Within OFR2, a neutral rhodium vacancy defect in TiRh₄Al₃ (space group P4/mmm) (32-atom cell) is found to have a density of states within about 0.4 eV of the Fermi level of 0.412 states/eV per atom. Hf₃Ti₂NbCoSb₂ (space group Amm2) was studied in r²SCAN+rVV10, where its density of states within about 0.4 eV of the Fermi level equals 0.661 states/eV per atom and its energy of mixing from Hf3Ti3CoSb2 and Hf3Nb3CoSb2 in the P-62m structure equals -4.453 meV/atom. Within r²SCAN, substitutional gallium on the iron site (next to 9 Fe and 3 Mn) in MnFe₂Co₂ (space group P3m1) (6.25% Ga) is found to have a density of states within about 0.4 eV of the Fermi level of 0.897 states/eV per atom, a spin polarisation near the Fermi level of -65.22 %, a net spin moment of the cell of 99.08 μB and a largest spin moment on one atom of 3.542 μB. Y₂Pt₆P (space group C2/m) was studied in optB88-vdW, where its density of states within about 0.4 eV of the Fermi level equals 0.382 states/eV per atom. Within GGA-PBEsol, substitutional silicon on the antimony site (next to 4 Ga) in Ga₃Al₂P₃Sb₂ (space group R3m) (1 in 8) is found to have a density of states within about 0.4 eV of the Fermi level of 0.077 states/eV per atom. Neutral interstitial hydrogen in Sr₂NiAuN (space group P4/mmm) (30-atom cell) was studied in HSE, where its density of states within about 0.4 eV of the Fermi level equals 0.385 states/eV per atom. Within r²SCAN, a neutral Ni vacancy (6-fold site) in La2Ni3Ga2 (space group P21/m) (28-atom cell) is found to have a density of states within about 0.4 eV of the Fermi level of 0.623 states/eV per atom. Within LDA, Sb₅Se₅S₂ (space group C2/m) is found to have a density of states within about 0.4 eV of the Fermi level of 0.302 states/eV per atom. Within r²SCAN, SrPtAu₁₁ (space group P1̄) is found to have a density of states within about 0.4 eV of the Fermi level of 0.271 states/eV per atom. Ti₂HfIr₂CoGa₂ (space group P4̄m2) was studied in GGA-PBEsol, where its density of states within about 0.4 eV of the Fermi level equals 0.728 states/eV per atom. Within r²SCAN, Zr2VFe3 (space group P63/mmc) (remark: doubtful) is found to have a density of states within about 0.4 eV of the Fermi level of 0.811 states/eV per atom, a spin polarisation near the Fermi level of 14.65 % and a largest spin moment on one atom of 2.442 μB. Within r²SCAN+D3(BJ), a neutral Ge-on-Rh antisite in YRhGe (space group Pnma) (24-atom cell) is found to have a density of states within about 0.4 eV of the Fermi level of 0.504 states/eV per atom. Within HSE, TiCu2 (space group P6/mmm) is found to have a density of states within about 0.4 eV of the Fermi level of 0.568 states/eV per atom. Within r²SCAN, a neutral palladium vacancy defect (site 1 of 3) in Sc₆Pd₅In (space group C2/m) (24-atom cell) is found to have a density of states within about 0.4 eV of the Fermi level of 0.670 states/eV per atom. A neutral platinum vacancy defect (12-fold site) in Pt₅AlSi (space group P4/mmm) (28-atom cell) was studied in LDA, where its density of states within about 0.4 eV of the Fermi level equals 0.404 states/eV per atom. Hf substituting for Sc in Sc2RuBi (space group P4/mmm) (1 in 16) was studied in r²SCAN+rVV10, where its density of states within about 0.4 eV of the Fermi level equals 0.388 states/eV per atom. Within HSE, a neutral native magnesium interstitial in CaMgZn₂Al (space group I4̄m2) (25-atom cell) is found to have a density of states within about 0.4 eV of the Fermi level of 0.361 states/eV per atom. Within r²SCAN, substitutional platinum on the copper site in Ag₃Cu (space group P6̄m2) (1 in 9) is found to have a density of states within about 0.4 eV of the Fermi level of 0.274 states/eV per atom. Within r²SCAN, Rh₂AgZn₃ (space group P4/mmm) is found to have a density of states within about 0.4 eV of the Fermi level of 0.275 states/eV per atom. A neutral platinum vacancy defect (next to 2 Mg, 8 Pt and 2 Sn) in MgPt₆Sn (space group P4/mmm) (32-atom cell) was studied in GGA-PBEsol, where its density of states within about 0.4 eV of the Fermi level equals 0.617 states/eV per atom. Substitutional phosphorus on the sulfur site (site 3 of 4) in NbS₂ (space group P6̄m2) (1 in 24) was studied in r²SCAN, where its density of states within about 0.4 eV of the Fermi level equals 0.691 states/eV per atom. Zr₄Ni₇PdSb₄ (space group Pm) (middle pair) was studied in HSE12s, where its density of states within about 0.4 eV of the Fermi level equals 0.442 states/eV per atom. Within HISS+SOC, P substituting for S (site 1 of 3) in MoReS3Te (space group Pm) (16.7% P) is found to have a density of states within about 0.4 eV of the Fermi level of 0.228 states/eV per atom. Ag5Cu3 (space group Cm) was studied in TM, where its density of states within about 0.4 eV of the Fermi level equals 0.292 states/eV per atom. A neutral silver vacancy defect (next to 6 Ag and 6 Cu) in Ag₅Cu₄ (space group P31m) (27-atom cell) was studied in HISS, where its density of states within about 0.4 eV of the Fermi level equals 0.232 states/eV per atom. Within r²SCAN, substitutional barium on the strontium site in Sr₂TiRuO₆ (space group Fm3̄m) (1 in 8) (remark: doubtful) is found to have a density of states within about 0.4 eV of the Fermi level of 0.229 states/eV per atom. Within GGA-PBEsol, Y2Ge5 (space group Pmmn) is found to have a density of states within about 0.4 eV of the Fermi level of 0.382 states/eV per atom, a shear modulus (Hill average) of 51.60 GPa, a Young's modulus (Hill average) of 127.8 GPa, a Poisson's ratio (Hill average) of 0.238, a longitudinal speed of sound in a polycrystal of 4.867 km/s and a transverse speed of sound in a polycrystal of 2.854 km/s. Ir substituting for Au in A15 Ta3Au (space group Pm-3n) (1 in 8) was studied in r²SCAN+SOC, where its density of states within about 0.4 eV of the Fermi level equals 0.964 states/eV per atom. Within GGA-PBEsol, Rb substituting for Ba in BaLaZn2Si2 (space group P-3m1) (11.1% Rb) is found to have a density of states within about 0.4 eV of the Fermi level of 0.488 states/eV per atom. La₂Cu₂O₅ (space group C2/m) was studied in WC, where its density of states within about 0.4 eV of the Fermi level equals 0.234 states/eV per atom. Neutral antisite phosphorus on the arsenic sublattice (site 1 of 2) in Nb₈As₃P₅ (space group Cmm2) (32-atom cell) was studied in HSE12s, where its density of states within about 0.4 eV of the Fermi level equals 0.173 states/eV per atom. Within HISS, YSi (space group P2₁/m) is found to have a density of states within about 0.4 eV of the Fermi level of 0.403 states/eV per atom.